{"compound": "Hf2V3Co", "space_group": "R-3m", "system": "uniaxial strain ε = +1% along [11-20]", "method": "HSE06", "remark": "without LO-TO splitting", "highest Γ-point phonon frequency [cm⁻¹]": 333}
{"compound": "BaAuSi2Ge", "space_group": "I4mm", "method": "SevenNet-0 (machine-learned potential)", "remark": "without LO-TO splitting", "highest Γ-point phonon frequency [cm⁻¹]": 254}
{"compound": "Bi2O3", "space_group": "P-421c", "method": "r²SCAN", "remark": "without LO-TO splitting", "highest Γ-point phonon frequency [cm⁻¹]": 634}
{"compound": "ScInCaSe3", "space_group": "Cmcm", "method": "r²SCAN", "remark": "without LO-TO splitting", "highest Γ-point phonon frequency [cm⁻¹]": 285}
{"compound": "InSiTe3", "space_group": "P-31m", "system": "+1.6% isotropic strain within the (0001) plane", "method": "rVV10", "remark": "without LO-TO splitting", "highest Γ-point phonon frequency [cm⁻¹]": 454}
{"compound": "Ti2CuAl3", "space_group": "R-3m", "method": "HSE06", "remark": "without LO-TO splitting", "highest Γ-point phonon frequency [cm⁻¹]": 523}
{"compound": "InAl2Sb3", "space_group": "Pmn21", "method": "r²SCAN", "remark": "without LO-TO splitting", "highest Γ-point phonon frequency [cm⁻¹]": 327}
{"compound": "MgZn3F8", "space_group": "Immm", "method": "GGA-PBEsol", "remark": "without LO-TO splitting", "highest Γ-point phonon frequency [cm⁻¹]": 505}
{"compound": "NbTaMo4", "space_group": "Cmmm", "system": "under +3% shear between [100] and [001]", "method": "r²SCAN", "remark": "without LO-TO splitting", "highest Γ-point phonon frequency [cm⁻¹]": 274}
{"compound": "NaPbSb", "space_group": "F-43m", "method": "MACE-MPA-0 (machine-learned potential)", "remark": "without LO-TO splitting", "highest Γ-point phonon frequency [cm⁻¹]": 127}
{"compound": "KGaPo2", "space_group": "I4/mcm", "method": "HISS", "remark": "without LO-TO splitting", "highest Γ-point phonon frequency [cm⁻¹]": 211}
{"compound": "NaAlAsH", "space_group": "P63mc", "system": "external pressure of 6 GPa", "method": "PBE0", "remark": "without LO-TO splitting", "highest Γ-point phonon frequency [cm⁻¹]": 1769}
{"compound": "BeZn2S3", "space_group": "P3m1", "method": "GGA-PBEsol", "remark": "without LO-TO splitting", "highest Γ-point phonon frequency [cm⁻¹]": 589}
{"compound": "TiSi", "space_group": "P4/mmm", "system": "with the lattice vectors of TiAl", "method": "PET-OMAD-S (machine-learned potential)", "remark": "without LO-TO splitting", "highest Γ-point phonon frequency [cm⁻¹]": 252}
{"compound": "PdAlF6", "space_group": "C2/m", "method": "vdW-DF-cx", "remark": "without LO-TO splitting", "highest Γ-point phonon frequency [cm⁻¹]": 646}
{"compound": "Al5P2As2Sb", "space_group": "R3m", "method": "r²SCAN", "remark": "without LO-TO splitting", "highest Γ-point phonon frequency [cm⁻¹]": 454}